Calculated properties

CsKCd2Cl4Br2 (space group I4/mmm, No. 139) | HSE06 hybrid DFT (remark: doubtful: the cell and its end members may not have kept one structure) | energy of mixing from CsCdCl2Br and KCdCl2Br in the P4/mmm structure: 1.104 meV/atom